With ωB97M-V/SMD//B3LYP-D4 with no outer waters, we obtain for aqueous [Co(SO4)(OH)(H2O)4] (octahedral, singlet, ligand bound by 1 sulfuryl O; ligand, in any protonation state: sulfate) an intrinsic atomic orbital charge on Co of 1.47 e, an intrinsic atomic orbital charge on the SO4 ligand of -1.51 e, an intrinsic atomic orbital charge on the hydroxide ligand of -0.55 e, a mean intrinsic atomic orbital charge per water ligand of 0.15 e and an intrinsic atomic orbital charge on the most positive H of 0.447 e. With DFT-r2SCAN, we obtain for sp²-bonded a-BN with one extra Co atom (+1 charge state, Fermi level at the middle of the gap, averaged over supercells using the most stable site in each) (remark: not checked against measurements; the glass is a bond-switching model; the glass settled further in some cells) a solution energy (against bulk Co) of 1.57 eV and a solution energy (against a free Co atom) of -3.05 eV.